First-principles data

adsorbate-free GaN(10-10), reaction Al(CH3)3(g) → Al(CH3)2* + CH3* (dissociative adsorption; Al(CH3)2 goes to the N atom and CH3 to the Ga atom) at two top atoms that surface each other across a trough (bare Ga and bare N), 1.32 nm² cell
functional: transition-state theory on ωB97M-V//r2SCAN+rVV10
remark: r2SCAN+rVV10 missed its lab check on barriers
log₁₀ of the first-order rate constant for reaction from the adsorbed state, in s⁻¹, at 700 °C: 11.2
log₁₀ of the first-order rate constant for reaction from the adsorbed state, in s⁻¹, at 900 °C: 11.4
log₁₀ of the first-order rate constant for reaction from the adsorbed state, in s⁻¹, at 1100 °C: 11.5

the aqueous cleavage of the Si-O bond of Si(OH)3-OAl(OH)3⁻ (a cluster model of a silicate of Al) by HF2⁻, 3 further explicit waters, etchant at 1 mol/L, associative path
functional: ωB97M-V/SMD//B3LYP-D4
remark: this method missed its lab check; continuum solvation is poor at so high a charge; the metal has fewer neighbors than in many solids, so may react far more easily than its film; the metal may hold too few waters; forms with a further bridge, which can be much lower, were left out
contribution of the gas-phase electronic energy to Δ‡G at T = 25 °C: 181.8 kJ/mol
continuum solvation correction ΔΔG_solv to the free-energy barrier at 25 °C: -196.8 kJ/mol
ΔZPE‡ at 25 °C: 10.4 kJ/mol
thermal enthalpy correction to ΔG‡ (excluding ZPE) at 25 °C: -7.0 kJ/mol
entropic contribution (−TΔS‡) to the Gibbs free energy of activation at 25 °C: 71.0 kJ/mol

an interstitial O2 molecule in amorphous In-Ga-Zn oxide (In:Ga:Zn = 5:1:6)
functional: HISS
remark: a learned potential made the glass; not checked against measurements, and a related check on crystals missed
standard deviation over sites beside voids of the effective correlation energy U: 0.40 eV

reaction Pt(CH3)2(Cp)* → Pt(CH3)2* + (Cp)* on Si-terminated PtSi(011) (axes b < a < c)
functional: harmonic transition-state theory on optB88-vdW//rev-vdW-DF2
remark: the same calculation in rev-vdW-DF2 missed its lab check on barriers; a pose with a barely broken bond is lower; the barrier may be far too high, as the path may not begin at the reactant's lowest pose
log₁₀(k_−1/s⁻¹), reverse step, per site with θ = 1 for each reacting adsorbate, T = 300 °C: 5.4

pristine Al(111), Cl atom (bonded to Al of the surface) of reacted SiCl4 (split into Cl3Si (on Al) and Cl (on Al)), coverage 0.91 per nm²
functional: r2SCAN ΔSCF on r2SCAN+rVV10 geometries
remark: its lab check passed, but had no case like this; other products may be lower
Cl 2p3/2 core-level binding energy (CLBE, Fermi-level reference, aligned to one measured peak): 198.05 eV

CO(ads) on Ru(10-15)
functional: rev-vdW-DF2
remark: this method missed its lab check on binding energies
harmonic ΔG_ads at 200 °C, 10 Pa: -0.96 eV
harmonic ΔG_ads at 300 °C, 10 Pa: -0.71 eV
harmonic ΔG_ads at 400 °C, 10 Pa: -0.46 eV

surface-fluorinated α-Al2O3(0001), 15.3 F nm⁻², reaction AlBr2* + F* → Al vacancy + AlFBr2(g) at a top Al atom (originally bonded to 3 O and 3 F), 1.37 nm² cell
functional: HSE06-D3(BJ)//r2SCAN+rVV10
remark: not checked against measurements; a state may be metastable
desorption energy of the volatile etch product: 2.21 eV

amorphous Si3N4 surface with 4.3 NH2 nm⁻² and 4.3 NH nm⁻², reaction [C5H7O2]* + Mo(C6H6)2 → [C5H7O2]Mo(C6H6)* + C6H6 at a full inhibitor layer of acetylacetone (enol) (bound by Hacac + NH2* → C5H7O2* + NH3; 3.4 per nm²), 1.16 nm² cell, gas at 10 Pa
functional: transition-state theory on r2SCAN+rVV10
remark: not checked against measurements; from a constrained structure, not a true saddle; its edge-sharing tetrahedra may be unusually reactive; one patch of a glass that a learned potential made; the slab has a lower form; the top may be a constrained point on the way into the layer; with estimated vibrations
log10 of the rate constant of the reverse reaction in s⁻¹ at 250 °C: 8.8

Rh in place of one Mo atom 4.4 Å below the Mo(110) surface
functional: BEEF-vdW on rescaled rev-vdW-DF2 geometries
remark: the same calculation in rev-vdW-DF2 missed its lab check on pure metals
substitution energy E_sub (Rh on the Mo site, elemental solid reference states): 0.54 eV

(Lu, Nb) co-doped monoclinic HfO2 (P21/c) with 6.25% Lu and 6.25% Nb on the cation sites, stress-free, one quasi-random Hf28Lu2Nb2O64 cell
functional: PBEsol
remark: not checked against measurements
ε∞ (mean): 5.06

amorphous InGaZnO4, O atom (bonded to 3 In and 1 Zn; 3.34 Å from the defect) at an O vacancy (charge 0; the missing O was bonded to 1 In, 1 Ga and 1 Zn; nearest metals Ga at 1.7 Å, Zn at 1.8 Å, In at 2.4 Å, Zn at 3.2 Å and In at 3.4 Å)
functional: LAK on r2SCAN geometries
remark: such values missed their lab check; a learned potential made the glass
¹⁷O C_Q: 4.43 MHz

clean Si(001)-2×1, reaction Ge2H6(g) → GeH3* + GeH3* (dissociative adsorption; the two halves go to facing atoms of two dimer rows) at whichever two nearby dimer atoms give the lowest path (bare Si and bare Si), 2.36 nm² cell
functional: transition-state theory on r2SCAN+rVV10
remark: this method missed its lab check on barriers; a state with two lone dangling bonds may have a lower, spin-polarized form
log10 r (r in s⁻¹ per free site), from the gas phase at 1 Torr and 400 °C: 1.8
log10 r (r in s⁻¹ per free site), from the gas phase at 1 Torr and 600 °C: 1.8
log10 r (r in s⁻¹ per free site), from the gas phase at 1 Torr and 800 °C: 1.9
log10 r (r in s⁻¹ per free site), from the gas phase at 1 Torr and 1000 °C: 2.0
log₁₀ of the first-order rate constant for reaction from the adsorbed state, in s⁻¹, at 400 °C: 7.9
log₁₀ of the first-order rate constant for reaction from the adsorbed state, in s⁻¹, at 600 °C: 9.0